{"formula": "Li5O6Ru", "sg": "C2/m, monoclinic", "xc": "r2SCAN", "calculated Eg (insulating spin channel) [eV]": 1.01}
{"formula": "Nb5ZnB2", "sg": "I4/mcm", "xc": "r2SCAN", "real part of the dielectric function at 633 nm": 2.4, "imaginary dielectric function ε2(633 nm)": 24}
{"formula": "CuPdSb2Sr2", "sg": "P-6m2, hexagonal", "xc": "r2SCAN+rVV10", "plasma frequency ωp [eV]": 3.47, "vF,rms [×10⁵ m/s]": 7.43, "ρλ [×10⁻¹⁶ Ω m²]": 32.3, "minimum plasma frequency [eV]": 0.19, "ħω_p (max) [eV]": 4.25, "best-axis ρλ [×10⁻¹⁶ Ω m²]": 21.7}
{"formula": "Ag3Mg2Zn4", "sg": "C2/m, monoclinic", "xc": "r2SCAN", "average QTAIM atomic volume of Mg [Å3]": 5.9, "average QTAIM atomic volume of Ag [Å3]": 21.5, "average QTAIM atomic volume of Zn [Å3]": 17.2}